At the GGA-PBEsol level, BaSrTi<sub>2</sub>O<sub>6</sub> (BST 50/50) (#225) (at p = 20 GPa) shows a mean atomic volume of 11 Å3/atom. According to CHGNet 0.3.0+D3(BJ) (machine-learned potential), W3MoSe8 (Imm2) (+1% biaxial strain in the (001) plane) has a mean atomic volume of 20 Å3/atom. At the DFT-LDA level, TiV<sub>3</sub>O<sub>8</sub> (#12) shows a DOS near E<sub>F</sub> (about ±0.4 eV) of 0.566 states/eV per atom, a spin polarization near the Fermi level of 56.50 % and a largest atomic spin magnetic moment of 0.872 μB. At the r²SCAN level, Pb2SSe (P4/mmm) shows a ρ of 7.758 g/cc, a mean nearest-neighbor separation of 3.039 angstrom, a cell parameter a of 4.301 angstrom, a c lattice constant of 6.078 angstrom and a minimum distance from Pb to any other atom of 3.039 angstrom.